According to r2SCAN, AlNi<sub>4</sub>Y<sub>2</sub>Ge<sub>3</sub> (P-4m2) has an atomic volume of 15.7 A^3/atom. According to r2SCAN, BiIrS (P2<sub>1</sub>3) has an atomic volume of 19.8 A^3/atom. According to PBE0-1/3, SnMgCs<sub>2</sub>S<sub>4</sub> (I-42m) has an atomic volume of 30.1 A^3/atom. According to r2SCAN, Bi<sub>3</sub>O<sub>4</sub>I (P4/mmm) has an atomic volume of 19.3 A^3/atom. According to r2SCAN, Ti<sub>4</sub>Zr<sub>2</sub>NbHfAs<sub>4</sub> (Amm2) has an atomic volume of 17.2 A^3/atom. According to r2SCAN, Al<sub>2</sub>In<sub>2</sub>NAs<sub>3</sub> (P-4m2) has an atomic volume of 22.0 A^3/atom. According to r2SCAN+SOC, TaHfN<sub>2</sub> (P-3m1) has an atomic volume of 11.3 A^3/atom. At the N12 level, Sr<sub>2</sub>AlGeBi (P2<sub>1</sub>/m) shows an atomic volume of 31.2 A^3/atom.